GGA-PBE gives a neutral Li vacancy (10-fold site) in Li6O2ClBr in P4/mmm (30-atom cell, from the pure elements) a ΔEf of 3.6 eV.
r²SCAN gives a neutral Ag vacancy (VAg) (site 2 of 2) in Ag3Cu3Sn2 in Pmm2 (biaxially strained by -0.75% in the (100) plane (ordered-cell indices), supercell of 32 atoms, chemical potentials of the pure elements) (remark: doubtful: it includes the strain energy of another functional's geometry) a ΔEf of -0.4 eV.
PET-MAD-S 1.6 (machine-learned potential) gives a neutral Sb vacancy (VSb) (site 2 of 6) in In3GaAl2Sb6 in Cm (36 atoms per supercell, pure elements as reference) a ΔEf of 3.0 eV.
SevenNet-l3i5+D3(BJ) (machine-learned potential) predicts that a neutral F vacancy (VF) in caesium hexafluorohafnate in P-3 (27 atoms per supercell, pure elements as reference) has a ΔEf of 5.6 eV.